We ran rev-vdW-DF2 on MoSeTe (P-6m2) (+2.4% biaxial strain parallel to (0001)) and found that its lowest optical phonon at the zone centre (negative if imaginary) is 24.20 cm⁻¹.

We ran PBE+D3(BJ) on In2SbI (P63mc) and found that its lowest optical phonon at the zone centre (negative if imaginary) is 12.10 cm⁻¹.

When Cd5Se4Te (I-4m2) is calculated with GGA-PBEsol, the lowest optical phonon at the zone centre (negative if imaginary) is 30.31 cm⁻¹.

When Pb2SnSe3 (P-3m1) (pressure: 2 GPa) is calculated with GGA-PBE, the lowest optical phonon at the zone centre (negative if imaginary) is 43.23 cm⁻¹.

When ordered Ge0.5Si0.5O2 (Cmmm) (+1.5% biaxial strain parallel to (001)) is calculated with GGA-PBEsol, the lowest optical phonon at the zone centre (negative if imaginary) is 186.5 cm⁻¹ and the mean electronic relative permittivity is 3.924.

We ran GGA-PBE on KScSTe (R3m) and found that its lowest optical phonon at the zone centre (negative if imaginary) is 93.30 cm⁻¹.

When chalcopyrite ZnGeAs2 (I-42d) (-3% uniaxial strain along [001], other dimensions held) is calculated with CHGNet 0.3.0 (machine-learned potential), the lowest optical phonon at the zone centre (negative if imaginary) is -51.72 cm⁻¹.

When ordered Hf0.5Zr0.5SiSe4 (I-4m2) is calculated with MACE-MPA-0 (machine-learned potential), the lowest optical phonon at the zone centre (negative if imaginary) is -35.20 cm⁻¹.

When NiSi2 (Fm-3m) (under uniaxial strain of -3% in the [001] direction) is calculated with PET-OMAD-S (machine-learned potential), the lowest optical phonon at the zone centre (negative if imaginary) is 305.3 cm⁻¹.

When cubic Laves phase MgCu2 (pressure: 10 GPa) is calculated with GGA-PBEsol, the lowest optical phonon at the zone centre (negative if imaginary) is 111.2 cm⁻¹.

When Sn2GeSeTe2 (P3m1) is calculated with LDA, the lowest optical phonon at the zone centre (negative if imaginary) is 52.95 cm⁻¹.

We ran GGA-PBE on La2AsF2Cl (P4mm) and found that its lowest optical phonon at the zone centre (negative if imaginary) is 60.50 cm⁻¹.

We ran GGA-PBEsol on BaHCl (P63/mmc) and found that its lowest optical phonon at the zone centre (negative if imaginary) is 69.86 cm⁻¹.

When cubic Ag2O (-1% biaxial strain parallel to (001)) is calculated with GGA-PBEsol, the lowest optical phonon at the zone centre (negative if imaginary) is 42.41 cm⁻¹.

When CsSr2AsCl2 (P-6m2) (+2.25% shear strain between [0001] and [1-100]) is calculated with MACE-MPA-0 (machine-learned potential), the lowest optical phonon at the zone centre (negative if imaginary) is 22.47 cm⁻¹.

When cubic KGeI3 is calculated with GGA-PBEsol, the lowest optical phonon at the zone centre (negative if imaginary) is -82.57 cm⁻¹.

When Cs2SeBr6 (Fm-3m) (under uniaxial strain of +2.4% in the [111] direction) is calculated with GGA-PBEsol, the lowest optical phonon at the zone centre (negative if imaginary) is 34.33 cm⁻¹, the mean electronic relative permittivity is 4.407, the long-wavelength refractive index (mean over directions) is 2.099 and the birefringence (extraordinary less ordinary index) is -0.044.

We ran PET-OMAD-S (machine-learned potential) on TaNb5C6 (P-6m2) and found that its lowest optical phonon at the zone centre (negative if imaginary) is 54.46 cm⁻¹.

We ran EAM (force field) on CuAl (P-6m2) (under uniaxial strain of -2.25% in the [0001] direction, other dimensions fixed) and found that its lowest optical phonon at the zone centre (negative if imaginary) is 160.1 cm⁻¹.

We ran GGA-PBE on rutile HfO2 and found that its lowest optical phonon at the zone centre (negative if imaginary) is 94.03 cm⁻¹, its mean electronic relative permittivity is 4.644, its long-wavelength refractive index (mean over directions) is 2.155 and its birefringence (extraordinary less ordinary index) is 0.136. In the lab, HfO2 (phase not stated) shows an electronic permittivity of 4 (refractive index squared) and a refractive index of 1.95 (infrared).

When MgSnN2 (I-42d) is calculated with GGA-PBEsol, the lowest optical phonon at the zone centre (negative if imaginary) is 162.8 cm⁻¹.

When rock salt SnSb (Fm-3m) (+2.4% biaxial strain parallel to (001)) is calculated with GGA-PBEsol, the lowest optical phonon at the zone centre (negative if imaginary) is 43.50 cm⁻¹.

When TaB2 (P6_3/mmc) is calculated with MACE-MPA-0 (machine-learned potential), the lowest optical phonon at the zone centre (negative if imaginary) is 80.19 cm⁻¹.

When Nb2O5 (Pbam) (under uniaxial strain of -0.5% in the [010] direction) is calculated with GGA-PBEsol, the lowest optical phonon at the zone centre (negative if imaginary) is 56.82 cm⁻¹, the mean electronic relative permittivity is 4.429 and the long-wavelength refractive index (mean over directions) is 2.104. Experimentally, unstrained Nb2O5 (B, C2/c) has a refractive index of 2.64 (at 632.8 nm).